Calculated properties

rhombohedral PrSc15In16O48 (No. 146) by r²SCANh -> density 5.79 g/cm³, energy above competing phases 49 meV/atom
Sr7Mg16HgO24 (Fmmm), no spin by PBE0 -> density 4.53 g/cm³
cubic scandium dodecaboride by r²SCAN -> density 2.86 g/cm³, energy above competing phases -18 meV/atom, cohesive energy 6.25 eV/atom, states at Fermi level 0.08 per eV per atom; vs lab value: density 2.836 g/cm³ (cubic, X-ray density)
orthorhombic KBaPS4 (No. 62) by r²SCAN+rVV10 -> density 2.91 g/cm³, energy above competing phases -5 meV/atom, cohesive energy 4.12 eV/atom